Calculated properties

Calculations on Se substituting for N (site 1 of 3) in BaHfWN4 [P21/m] (1 in 16) with DD-RSH-CAM yield a theoretical HOMO-LUMO gap of 1.590 eV, a cell spin magnetic moment of 1 Bohr magnetons and a highest spin moment of any atom of 0.510 Bohr magnetons.

Calculations on Ga_Al (q = 0) (site 2 of 2) in tetragonal ordered Ga0.25Al0.75As [I-42m] (cell size N_atoms = 32) with HSE06 yield a theoretical HOMO-LUMO gap of 2.062 eV.